{"formula": "amorphous Zr0.8Er0.2O1.9 on monolayer MoS2", "xc": "r2SCAN meta-GGA", "remark": "a learned potential made the glass; this method failed its lab check", "gate insulator density ρ_ins [g/cm3]": 6.095, "insulator's high-frequency relative permittivity ε∞": 4.454}
{"formula": "Ge channel with an a-SiO1.45N0.36 dielectric", "xc": "r2SCAN meta-GGA", "remark": "a learned potential made the glass; this method failed its lab check", "gate insulator density ρ_ins [g/cm3]": 2.407, "insulator's high-frequency relative permittivity ε∞": 2.474}
{"formula": "GaN channel with an a-P0.8Ta0.2O2.5 dielectric", "xc": "r2SCAN meta-GGA", "remark": "a learned potential made the glass", "gate insulator density ρ_ins [g/cm3]": 2.806, "insulator's high-frequency relative permittivity ε∞": 2.227}
{"formula": "GaN channel with an a-Sc0.6Zr0.4O1.7 dielectric", "xc": "r2SCAN meta-GGA", "remark": "a learned potential made the glass", "gate insulator density ρ_ins [g/cm3]": 4.376, "insulator's high-frequency relative permittivity ε∞": 4.329}